## Ba2CuO3 [Immm, no. 71], Y replacing Ba, 1 in 10
HSE06 hybrid DFT results
remark: doubtful: a missing or small moment may come from starting with too little spin, or none
substitution energy: -2.56 eV

## Sc3In2GaN6 [Pm, no. 6], Cd replacing Sc (site 3 of 3), 1 in 12
r2SCAN meta-GGA results
substitution energy: 6.32 eV

## YCoSi [P4/nmm], Sc substituting for Y, 1 in 8
DFT-LDA results
remark: doubtful: it includes the strain energy of another functional's geometry
substitution energy: -0.09 eV

## Hf5TiC3N3 [P3m1, no. 156], B replacing C (site 1 of 3), 1 in 9
HSE06 hybrid DFT results
substitution energy: 0.82 eV

## D019 WCo3, Sr replacing W, 1 in 6
DFT (PBEsol) results
substitution energy: 4.48 eV

## NaO3Cl [P213], Li substituting for Na, 1 in 8
r²SCAN+D4 results
substitution energy: 0.10 eV

## stannite CZGSe [I-42m, no. 121], Ir replacing Ge, 1 in 4
DFT-LDA results
remark: doubtful: it includes the strain energy of another functional's geometry
substitution energy: 1.83 eV

## Zr4Bi2Sb [I-42d], Sn substituting for Sb, 1 in 4
MS0 results
remark: doubtful: it includes the strain energy of another functional's geometry
substitution energy: 0.31 eV

## Ba3PtO4 [I4/mmm], Fe substituting for Pt, 1 in 4
r2SCAN meta-GGA results
substitution energy: -0.05 eV

## c-boron phosphide, Fe replacing B, 1 in 27
HSE06 hybrid DFT results
remark: doubtful: it includes the strain energy of another functional's geometry
substitution energy: 3.74 eV

## Hf4InSn [P4/mcc, no. 124], Ta replacing Hf, 1 in 16
DFT (PBEsol) results
substitution energy: 0.62 eV

## Sr3Fe2CoO9 [P-3m1], Ta substituting for Sr (site 1 of 2), 1 in 9
HSE06 hybrid DFT results
remark: doubtful: the cells may be in different spin or electronic states, so their differences needn't come from the stated change
substitution energy: 0.05 eV